An O atom (bonded to 3 In and 1 Zn; 3.67 Å from the defect) at interstitial H (charge -1; as H on metal; nearest metals Zn at 1.7 Å, In at 1.8 Å, Zn at 2.9 Å, Ga at 3.2 Å and In at 3.4 Å) in melt-quenched amorphous InGaZnO4 (quench rate 270 K/ps) was studied in HSE06 on r2SCAN geometries (remark: such values missed their lab check; a learned potential made the glass; usually not the lowest form at this charge; includes a lasting rearrangement of the glass), where its ¹⁷O quadrupole coupling constant (C_Q) equals -1.93 MHz.